Simulation summary

| formula | symmetry | system | functional | lowest photon energy hν with α ≥ 10 μm⁻¹ [eV] | R(589 nm) [%] | refractive index at 589 nm | extinction coefficient at 589 nm | refractive index at 193 nm | extinction coefficient at 193 nm |
|---|---|---|---|---|---|---|---|---|---|
| Cd$_2$PbSe$_2$Te | P3m1, No. 156 | - | HSEsol | 2.132 | 29.41 | 3.311 | 0.421 | 1.518 | 1.526 |
| PbSrNBr | R3m, No. 160 | - | HSE06 | 3.170 | 20.94 | 2.688 | 0.000 | 1.945 | 2.010 |
| Cu$_2$SnZnO$_4$ | P2/m, No. 10 | at 16 GPa | HSE06 | 4.026 | 14.41 | 2.224 | 0.000 | 1.540 | 0.925 |
| Li$_2$AgF$_3$ | P-3m1, No. 164 | at 1.5 GPa | r2SCANh | 5.230 | 6.167 | 1.661 | 0.000 | 1.763 | 0.615 |